Relaxed structures from a DFT study of the gas-phase oxidative addition Rh(hfac)(CO) + CH3CH2I → Rh(C2H5)(hfac)I(CO); hfac: hexafluoroacetylacetonate

They can include metastable forms and fragments. Learned potentials proposed many of the starting structures.

A free molecule (8 C, 6 F, 6 H, 1 I, 3 O and 1 Rh atoms, singlet), relaxed in ωB97X-D3(BJ):
25
pbc="F F F"
Rh -0.944 -0.899 1.335
C -0.478 -2.256 -0.116
H 0.576 -2.511 0.073
H -1.111 -3.139 0.039
C -0.686 -1.651 -1.487
H -0.028 -0.789 -1.669
H -1.729 -1.344 -1.645
H -0.436 -2.416 -2.243
C -0.61 -2.257 2.558
O -0.398 -3.088 3.298
I -3.397 -1.608 1.471
O -1.468 0.686 0.141
C -0.677 1.537 -0.338
C 0.712 1.627 -0.182
H 1.246 2.425 -0.689
C 1.433 0.745 0.632
O 1.011 -0.227 1.311
C 2.961 0.939 0.77
F 3.279 1.172 2.051
F 3.419 1.963 0.035
F 3.598 -0.173 0.374
C -1.397 2.581 -1.224
F -0.554 3.507 -1.711
F -2.344 3.211 -0.52
F -1.979 1.964 -2.263

The reactants' complex (8 C, 6 F, 6 H, 1 I, 3 O and 1 Rh atoms, singlet), relaxed in ωB97X-D3(BJ):
25
pbc="F F F"
Rh 0.576 1.404 0.998
C 0.679 3.164 1.506
O 0.733 4.262 1.818
O 1.058 1.893 -0.925
C 1.122 1.09 -1.883
C 0.892 -0.298 -1.889
H 0.985 -0.84 -2.826
C 0.548 -1 -0.734
O 0.397 -0.564 0.439
C 0.301 -2.521 -0.827
F 0.402 -2.996 -2.076
F 1.184 -3.182 -0.06
F -0.933 -2.812 -0.374
C 1.504 1.783 -3.212
F 2.704 2.371 -3.096
F 0.602 2.728 -3.515
F 1.563 0.925 -4.244
C -2.489 -0.576 2.179
H -2.193 -0.136 1.216
H -3.111 0.152 2.721
H -3.1 -1.471 1.974
C -1.272 -0.983 2.984
H -0.627 -1.689 2.448
H -1.521 -1.384 3.976
I -0.005 0.682 3.4
